First-principles data

Q: What does DFT (PBEsol) give for Al3Rh3Ni2PdZn3 (No. 44) (remark: doubtful: the cell and its end members may not have kept one structure)?
A: The energy of mixing ΔE_mix (reference states: AlRhPdZn and AlRhNiZn, both in space group F-43m) is 2.829 meV atom⁻¹.

Task: estimate the HSE06 hybrid DFT result for Al3Rh3NiPd2Zn3 (Imm2) (remark: doubtful: the cell and its end members may not have kept one structure).
Answer: energy of mixing ΔE_mix (reference states: AlRhPdZn and AlRhNiZn, both in space group F-43m) 2.882 meV atom⁻¹